DFT results

Cr4Ga2O9 (P-3c1) by r2SCAN+U => hole mass (in the ab plane) 5.5 m_e
V2S3 (P21/m) by r2SCAN meta-GGA => mean Bader basin volume (V) 9.5 Å³, mean Bader basin volume (S) 22.4 Å³
Au3Ag (P63/mmc) by r2SCAN meta-GGA => states at the Fermi level 0.27 per eV per atom
Zr2Co3Ge4 (Cmce) by r2SCAN meta-GGA => nearest neighbours (Co–Ge) 2.34 Å, nearest neighbours (Zr–Ge) 2.82 Å
TcCs2ClF5 (I4mm) by HSE06 hybrid DFT => computed band gap 4.22 eV
Ni6FeSb (P4/mmm) by r2SCAN meta-GGA => log moment slope with log volume 0.75, hydrostatic bulk modulus 192 GPa
Ga6RuSr2 (P-3m1) by r2SCAN meta-GGA => plasma frequency 3.39 eV, rms Fermi velocity 5.47 ×10⁵ m/s, resistivity times mean free path 25.0 ×10⁻¹⁶ Ω m², lowest plasma frequency 3.19 eV, highest plasma frequency 3.76 eV, resistivity times mean free path along best axis 20.6 ×10⁻¹⁶ Ω m²
tetragonal Heusler SnFeRh2 by r2SCAN meta-GGA => resistivity times mean free path along worst axis 23.2 ×10⁻¹⁶ Ω m², spin polarisation of current 69 %